[r2SCAN+rVV10] hydroxylated bixbyite Y2O3(111) (3.1 bridging OH per nm²) with adsorbed WCl5, 0.52 intact molecules per nm² (remark: at best metastable, as a reacted form is lower in r2SCAN+rVV10; a bond of the surface opens): d_min(Cl_ads-Y_surf) = 2.82 angstrom, d_min(W_ads-O_surf) = 1.81 angstrom, shortest hydrogen bond donated by surface O-H groups, H···Cl distance = 2.35 angstrom, largest Δr(W–Cl) upon adsorption = 0.241 angstrom